Calculated properties

We ran RPBE on rescaled PBEsol geometries on a kink in a close-packed, triangular-microfaceted step of type B bounding the (111) terrace of Cu (Fm$\bar{3}$m) (unreconstructed, from the vicinal (13 15 7) surface with kinks 8.8 Å apart and terraces 7.3 Å wide) (remark: the same calculation in r2SCAN+rVV10 missed its lab check; not converged with the slab's thickness or the k-mesh) and found that its average distance between independent, thermally generated kinks as estimated at 25 °C is 9.6 nm. When Zr(NMe2)4 adsorbed on bare monoclinic HfO2(001) (coverage 0.95 per nm², intact) is calculated with r2SCAN+rVV10 (remark: not checked against measurements; partly dissociated, with a bond stretched by over 18%; the clean slab may have lower forms), the E$_{ad}$ (negative values indicate attraction to the surface) is -5.15 eV. When the reaction O(surface) + H2S(g) → S(surface) + H2O(g) on initially bare anatase TiO2(001), after replacing 5.5 O per nm² by S (1.28 nm² cell) is calculated with r2SCAN+rVV10 (remark: not checked against measurements; the starting surface has a lower form), the coverage-averaged reaction energy, 3.1 nm⁻² → this coverage is 0.06 eV. When the point defect Br$_{O}$ in tetragonal PbTiO$_3$ (on the 1b site with 1 Ti neighbours at a mean 1.76 Å) is calculated with r2SCAN with HSE06 band edges + a polaron self-interaction correction (remark: such peaks were too low in GaN; this method missed its lab check on levels), the PL peak position for radiative hole capture by the 0 charge state is 2.03 eV. We ran r2SCAN on HSE06 geometries on Au on Si's site next to interstitial Fe in diamond cubic Si (Fd-3m) (charge +1, spin 1, about Cs symmetry, nucleus: Fe with 9 Si at 2.42 to 2.86 Å and 1 Au at 2.59 Å, part of the defect and with the most spin) (remark: transition-metal guests' couplings missed their lab check; may be spin-contaminated; the orbital term is left out, and may be large) and found that its isotropic component of the ⁵⁷Fe A tensor is -1.09 MHz and its iron-57 axial hyperfine constant (A∥ − A$_{iso}$)/2 is 1.76 MHz. When an unsupported 1.2-nm-thick nanosheet with (10$\bar{1}$0) faces, made of Al$_3$Ir (P6$_3$/mmc) (10 atomic layers, both faces Al-terminated, 300 K, current along [0001]) is calculated with PBEsol + non-self-consistent spin-orbit coupling on rescaled r2SCAN geometries (remark: not checked against measurements; partly reconstructed from the ideal cut), the width-normalised ballistic conductance for a chemical potential shift of -0.2 eV is 2.72 G₀/nm, the width-normalised ballistic conductance for a chemical potential shift of -0.1 eV is 2.40 G₀/nm, the width-normalised ballistic conductance for a chemical potential shift of +0.1 eV is 3.10 G₀/nm and the width-normalised ballistic conductance for a chemical potential shift of +0.2 eV is 3.32 G₀/nm. When Be diffusing by the vacancy mechanism in TiB$_2$ (P6/mmm) (on Ti's site, paired with a vacancy of Ti) is calculated with r2SCAN (remark: not checked against measurements; activation energies built on it missed their lab check), the migration barrier within the (001) plane is 4.79 eV, the upper bound on the 3D migration barrier is 8.68 eV and the maximum saddle-point energy of the dopant-moving jumps, with the lowest dopant–vacancy pair as zero is 4.79 eV. When O-deficient site (V_O) with 2 F added, close to the monoclinic HfO$_2$(001)/a-SiO$_2$ interface (0.6 Å into the amorphous SiO2 from interface 1) is calculated with TASK (remark: one site in one model; a metastable level in HSE06; the same calculation in HSE06 missed its lab check), the E(+1/0) − E$_v$, m-HfO$_2$ is 0.32 eV, the E(0/-1) − E$_v$, m-HfO$_2$ is 5.33 eV and the E(-1/-2) − E$_v$, m-HfO$_2$ is 4.50 eV. We ran HSE06 on r2SCAN geometries on an O atom (bonded to 1 In, 1 Ga and 2 Zn at 1.82 to 2.36 Å) in a-In–Ga–Zn–O with cation ratio In:Ga:Zn = 3:2:1 (defect-free, quenched sample 8) (remark: such values missed their lab check; a learned potential made the glass) and found that its nuclear quadrupole coupling constant C_Q of ¹⁷O is -3.03 MHz. When the band of the scissor of NH2 bonded to N and Ru (one mode per cell) at the reacting site after the step O-Ru(EtCp)* + N2H4 → O-Ru(NHNH2)* + EtCpH (earlier: Ru(EtCp)(dmpd) binds at O-H and loses dmpd as Hdmpd; dmpd = 2,4-dimethylpentadienyl) on α-cristobalite SiO2(101) with 4.9 single silanols per nm² (1.6 nm² cell) is calculated with PBEsol (remark: such values missed their lab check in r2SCAN+rVV10; the product may have lower forms), the harmonic vibrational wavenumber ν̃ is 1560 cm⁻¹. When 4H-SiC:Zn (P63mc, 1.56% of Si sites, [Zn] = 7.6×10²⁰ cm⁻³) (periodic array of neutral dopants, site beside 4 C (hexagonal), at the undoped r2SCAN lattice, site symmetry 3m, no spin-orbit coupling) is calculated with LAK on r2SCAN geometries (remark: not checked against measurements; another form is close in energy, and other methods may prefer it; the valence band edge is ill-defined), the majority-spin VB edge shift (doped − undoped), lowest split level is -0.236 eV, the spectral wt. (lowest VB-edge sublevel, maj. spin) is 29 %, the doping-induced shift of the second-lowest level of the split valence band edge (majority spin) is 0.123 eV and the majority-spin spectral weight of the second-lowest level of the split valence band edge is 68 %. We ran ωB97X-D3(BJ) on gaseous MgCp(NEt2) (name: (cyclopentadienyl)(diethylamido)magnesium) and found that its center-to-ligand Mg-C separation is 2.312 Å, its internuclear separation R(Mg–N) is 1.906 Å and its angle subtended at Mg by the cyclopentadienyl ring centre and the N atom is 180 °. When SiMe3(NMe2) adsorbed on GaN(0001), with three F for every four top Ga atoms (coverage 0.95 per nm², intact) is calculated with r2SCAN+rVV10 (remark: the slab has an unscreened polarization field; a bond of the surface opens), the deformation energy of the substrate is 1.88 eV, the E$_{def}$(adsorbate) is 0.84 eV, the E$_{int}$ between the deformed adsorbate and surface is -4.79 eV and the nonlocal correlation contribution to the adsorption energy (dispersion) is -0.69 eV. We ran r2SCAN + transition-state theory with r2SCAN vibrations on the point defect Va$_{Mo}$ in MoSi$_2$ (I4/mmm) (remark: this method missed its lab check on diffusion in compounds; a lower path may exist; uses lower magnetic states in which it wasn't relaxed; an unusually large prefactor, for which the harmonic approximation is untested) and found that its log10 D$_d$ ∥ c (defect diffusivity in cm²/s, T = 300 °C) is -63.7. When the reaction N2H4(g) → N2H3* + H* (dissociative adsorption; N2H3 goes to the Al atom and H to the N atom) at two top atoms that face each other across a trough (bare Al and bare N) on clean (10$\bar{1}$0) surface of AlN (1.23 nm² cell) is calculated with r2SCAN+rVV10 (remark: charges from the smooth valence density), the total Bader charge of the atoms that came from the gas, at the transition state is -0.17 e and the summed Bader charge of the atoms from the gas phase in the adsorbed-product state is -0.35 e. When perovskite CaTiO3 with 2 K for Ca and 2 Ta for Ti in 8 formula units (one quasi-random cell, stress-free, space group Cc) is calculated with HSE06 on r2SCAN+rVV10 geometries (remark: not checked against measurements), the calculated energy band gap is 3.91 eV. When an ordered monolayer of the phosphonic acid C8H19O3P (R-PO(OH)2 → RPO3H* + ½ H2, R = octyl) on bare Ti(0001) (3.85 molecules per nm², 2 per cell) is calculated with BEEF-vdW on rev-vdW-DF2 geometries (remark: not checked against measurements; r2SCAN+rVV10's magnetism here may be an artefact; a packing with broken molecules is lower, so the layer may not last; without spin, though the layer may be magnetic), the ΔE$_{rxn}$ per molecule (vs uncoated surface + gas, negative if favourable) is -3.84 eV. When the point defect Ir$_{Ti}$ in ordered PbZr$_{0.5}$Ti$_{0.5}$O$_3$ (R3m) is calculated with HSE06, the d$_{min}$(Ir–O), q = +1 is 1.84 Å, the displacement of Ir from the lattice site in charge state +1 is 0.16 Å, the d$_{min}$(Ir–O), q = 0 is 1.98 Å, the displacement of Ir from the lattice site in charge state 0 is 0.15 Å, the d$_{min}$(Ir–O), q = -1 is 2.03 Å and the displacement of Ir from the lattice site in charge state -1 is 0.16 Å. We ran r2SCAN+rVV10 on a single Ta adatom at an A step (with a square microfacet) of Pt(111) (remark: the adatom is metastable, as it's lower once it enters or rearranges the surface; the slab's magnetism may be an artefact) and found that its adatom energy at the step bottom relative to the terrace is -1.757 eV. We ran r2SCAN on NaCl-type AlN with 4.17% Zn and 4.17% Sn substitution on the cation sublattice (stress-free, one quasi-random Al44Zn2Sn2N48 cell) (remark: the same calculation in r2SCAN+rVV10 missed its lab check) and found that its ΔE relative to wurtzite is 403.2 meV per formula unit. We ran r2SCAN+rVV10 on free-standing monolayer h-BN with a 16-atom hole (four rings, fused as in pyrene) whose 10 rim atoms each carry one H (in a periodic sheet of 122 atoms) and found that its total magnetic moment μ$_{tot}$ (spin contribution) is 0.00 Bohr magnetons, its radius of the widest straight channel through the sheet (to the nuclei) is 2.97 Å, its out-of-plane buckling is 0.24 Å and its largest displacement of an atom as the defect relaxes is 0.46 Å. When the reaction SiH3N(CH3)2* → SiH2N(CH3)2* + H* on Ni/Si-terminated NiSi(111) precovered with 8.6 CO per nm² (1.16 nm² cell) is calculated with r2SCAN+rVV10//rev-vdW-DF2 (remark: the same calculation in rev-vdW-DF2 missed its lab check on clean surfaces' barriers; the barrier may be too high, as the path starts above the reactants' lowest state; the surface itself rearranges; the layer rearranges into a higher form than its reference, and a lower one may exist; it binds differently on the clean surface; the clean surface's value is doubtful), the change in apparent activation energy relative to the clean surface, both measured from the gas phase is 1.82 eV. We ran PBEsol on r2SCAN geometries on one excess Ag atom in hydrogenated a-SiCN at 39 at.% H (charge +1, mean over cells) (remark: not checked against measurements; the glass is a bond-switching model) and found that its effective migration barrier over 10 Å, measured from the lowest site is 1.17 eV. When the point defect Sr$_{In}$ in ZnInGaO$_4$ (R3m) (ordered model, charge -1, no free-carrier scattering, 1e20 defects/cm³, averaged over directions) is calculated with HSE06 (partly with r2SCAN force constants) + T-matrix and Boltzmann transport (remark: the same calculation in r2SCAN missed its lab check on dopants that give free carriers; the defect's scattering is probably a little low; the real, disordered material conducts heat much less well; probably a little high, from the phonon mesh), the reduction in lattice thermal conductivity at 300 K is 6.4 % and the added lattice thermal resistivity Δ(1/κ$_L$) at 300 K is 2.8 m K/kW.